Formula & Symmetry & Case & Theory & Remark & Result \\
\hline
loss of a (CH$_3$)$_3$CN ligand from adsorbed Mo((CH$_3$)$_3$CN)2Cl$_2$ to give adsorbed Mo((CH$_3$)$_3$CN)Cl$_2$ and adsorbed (CH$_3$)$_3$CN on Mo(110) carrying 11.4 Si per nm² & - & 1.75 nm² cell & r2SCAN+rVV10//rev-vdW-DF2 & the same calculation in rev-vdW-DF2 missed its lab check on clean surfaces' barriers; the barrier may be too high, as the path starts above the reactants' lowest state; the surface itself rearranges & E$_a$,app (from the gas-phase reactant) -2.12 eV \\
C at an interstitial site near the interface between (0001)-oriented 4H-SiC and its Al$_2$O$_3$ overlayer & - & 1.0 Å into the amorphous Al2O3 from interface 1, the Si face, (0001), of 4H-SiC against Al2O3, bonded to 1 O + 1 Si at charge +2, bonded to 1 Al + 1 H + 1 O + 1 Si at charge -2 & HISS & one site in one model; includes a wider rearrangement of the stack; the same calculation in HSE06 missed its lab check & effective correlation energy U_eff at charge state +1 0.33 eV \\
the reaction Ir(MeCp)(cod)* → Ir(cyclo[CCH2CH2CHCHCH2CH2CH])(MeCp)* + H* on Ir(111) precovered with 5.0 O per nm² & - & 1.61 nm² cell, cod: 1,5-cyclooctadiene & harmonic transition-state theory on r2SCAN+rVV10//rev-vdW-DF2 & the same calculation in rev-vdW-DF2 missed its lab check on clean surfaces' barriers; an adsorbate's ring lies on the surface, and has nearly left its metal & 300 °C reverse rate constant per site at unit coverages, log10(k/s⁻¹) -10.5 \\
monoclinic HfO2 & P21/c & Si on Hf's site next to Si on Hf's site, net spin 0 μB at charge -2 and 1 μB at charge -3, in a metastable form at charge -2 & HISS & a lower electronic state was found; one charge is never the lowest (negative U); the pair isn't bound at some charges; one vibration describes it poorly; from an extrapolated curve; such barriers missed their lab check, and real ones can be far lower & classical electron-capture energy barrier from the crossing of the configuration-coordinate curves, initial charge -2 1.30 eV; electron capture barrier from Marcus theory (initial charge state -2) 0.58 eV \\
the aqueous cleavage of the Si-Br bond of Si(SiH3)3-Br (a cluster model of silicon after a halogen's etch) by OH⁻ & - & 6 further explicit waters, etchant at 1 mol/L, an alternative to the lowest path found, associative path & ωB97M-V/SMD//B3LYP-D4 & this method missed its lab check; rough, as a constrained structure stands in for a saddle & largest free energy barrier at 25 °C measured from the reactants or any preceding minimum 35.3 kJ mol⁻¹ \\
short-circuited W(110)/Pca2_1-HfO$_2$(001)/W(110) heterostructure & - & 8 cation planes thick, bcc W strained to fit the film, abrupt single-domain model, polarization counted from cubic fluorite, with 1 O removed for each outermost cation at its top interface, polarized toward the top interface & RPBE on r2SCAN+rVV10 geometries & not checked against measurements; includes any change in the interface's reconstruction & formation energy of the O-deficient interface from the stoichiometric one, referenced to O$_2$ at 0 K without correction 4.08 eV per O removed \\
zircon (ZrSiO$_4$) & - & H interstitial defect complexed with Y on the Zr site, charge 0, C1 symmetry, local vibrational mode: the highest of 4, mainly a stretch of O-H & RPBE at r2SCAN's lattice & the structure may be metastable in r2SCAN; rough, as the stretch pulls hard on its neighbours & harmonic wavenumber ν̃ 3061 cm-1 \\
the gas-phase abstraction Ta(CH3)3Cl2 + CF3 → Ta(CH2)(CH3)2Cl2 + CHF3 & - & - & transition-state theory with Eckart tunneling on PW6B95-D3(BJ)//ωB97X-D3(BJ) & not checked against measurements & log₁₀ of the second-order rate constant (cm³ molecule⁻¹ s⁻¹) in the infinite-pressure limit at 100 °C -16.8; log₁₀ of the second-order rate constant (cm³ molecule⁻¹ s⁻¹) in the infinite-pressure limit at 200 °C -16.3; log₁₀ of the second-order rate constant (cm³ molecule⁻¹ s⁻¹) in the infinite-pressure limit at 300 °C -15.9; log₁₀ of the second-order rate constant (cm³ molecule⁻¹ s⁻¹) in the infinite-pressure limit at 400 °C -15.6 \\
the reaction Al(CH3)2Cl* → Al(CH3)2* + Cl* on Al-terminated NiAl(100) & - & - & rev-vdW-DF2 & this method puts whole depositions too far uphill & surface reaction energy ΔE, each adsorbate in its own cell -0.19 eV \\
TaCl$_5$ on hydroxylated wz-ZnO(10$\bar{1}$0) (3.0 terminal OH, 3.0 bridging OH, 3.0 H$_2$O per nm²) & - & coverage 0.75 per nm², intact & HSE06-D3//r2SCAN+rVV10 & not checked against measurements; a bond of the surface opens & E$_{slab}$+ads − E$_{slab}$ − E$_{ads}$,free -2.71 eV \\
amorphous InGaZnO_x (In/Ga/Zn molar ratio 5/1/6) & - & O atom (bonded to 1 In and 3 Zn; 3.91 Å from the defect) at an O vacancy (charge 0; the missing O was bonded to 3 In and 1 Zn; nearest metals Zn at 1.6 Å, In at 2.1 Å, In at 2.3 Å, In at 2.8 Å and In at 2.9 Å) & LAK on r2SCAN geometries & such values missed their lab check; a learned potential made the glass & ¹⁷O quadrupole coupling C_Q (eQV_zz/h) -1.40 MHz \\
InGaZnO4 (R3m) with Mn on 11.1% of the Ga sites (1.4×10²¹ cm⁻³) & - & crystal with Ga and Zn in separate layers, periodic array of neutral dopants, at the undoped r2SCAN lattice, no spin-orbit coupling & TASK on r2SCAN geometries & not checked against measurements & doping-induced valence-band-edge shift ΔE$_v$ for the lowest split component (majority spin) -0.127 eV; majority-spin VB edge spectral weight in the lowest split component 16 %; dopant-induced shift ΔE of the second-lowest sublevel of the majority-spin valence-band edge 0.092 eV; majority-spin spectral weight of the second-lowest level of the split valence band edge 75 % \\